Calculated properties

CaZn2TeO6 (space group R3) / r2SCAN shifted to the HSE06 gap / refractive index at 589 nm (across c): 1.93 / refractive index at 589 nm (along c): 1.90
Y3Ag3ZrSe8 (space group R-3m) / HSE / calculated band gap: 1.90 eV
Sr2MgCu4Ga3 (space group P-4m2) / r²SCAN / mean Bader charge (Sr): 1.37 e / mean Bader charge (Mg): 1.40 e / mean Bader charge (Cu): -0.75 e / mean Bader charge (Ga): -0.38 e
NaAg2I3 (space group Cc) / r2SCAN+rVV10 / volume: 37.2 Å³/atom